m-hafnium oxide, H at an interstitial site (Hᵢ), net spin 0 μB at charge +1 and 1 μB at charge 0, in a metastable form at charge 0 by HSE06 hybrid DFT (remark: one charge is never the lowest (negative U); from an extrapolated curve; such values missed their lab check) → lattice relaxation energy in charge state 0, starting from the relaxed structure of charge state +1 0.75 eV, Huang–Rhys factor S for relaxation in charge state 0 from the geometry of charge state +1 19